Computed values

At the r²SCAN level, trigonal CoC₆N₆H₃ in P3̄1m shows a conduction-band effective mass of 3.90 mₑ.
At the r2SCAN+rVV10 level, tetragonal AsCl₅Tl₂ in I4mm shows a conduction-band effective mass of 0.75 mₑ.
At the r2SCAN+rVV10 level, monoclinic BaCa₂Cl₈Mg in P2/m shows a conduction-band effective mass of 0.61 mₑ.
At the r²SCAN level, Ca2Bi2O5 in P21/c shows a conduction-band effective mass of 1.00 mₑ.
According to r²SCAN, orthorhombic AlCe₃S₆ in Cmc2₁ has a conduction-band effective mass of 12.00 mₑ.
At the r2SCAN+U level, Ba2SrFe2O6 in I4/mmm shows a conduction-band effective mass of 1.40 mₑ.
According to r2SCAN+U, RbFePdF6 in P312 has a conduction-band effective mass of 24.00 mₑ.
At the r²SCAN level, monoclinic Ag₃P₇Si in P2₁/m shows a conduction-band effective mass of 0.43 mₑ.
According to r2SCAN+U+rVV10, rhombohedral Cl₆MnNa₂ in R3̄ has a conduction-band effective mass of 2.00 mₑ.
At the r²SCAN level, Tl2Te3O7 in P-1 shows a conduction-band effective mass of 0.86 mₑ.
According to r²SCAN, tetragonal CdFeO₈Pa₂ in I4̄ has a conduction-band effective mass of 11.00 mₑ.
According to r2SCAN+U, orthorhombic O₄PV in Pnma has a conduction-band effective mass of 37.00 mₑ.
At the r2SCAN+rVV10 level, cubic Cs₂PaS₆U in Fm3̄m shows a conduction-band effective mass of 2.80 mₑ.
At the r2SCAN+U+rVV10 level, rhombohedral I₆MnNa₂Sr in R3 shows a conduction-band effective mass of 4.40 mₑ.
According to r²SCAN, Sr3CaTa2O9 in P21/c has a conduction-band effective mass of 1.10 mₑ.
At the r2SCAN+rVV10 level, monoclinic ClI₂ in C2 shows a conduction-band effective mass of 1.10 mₑ.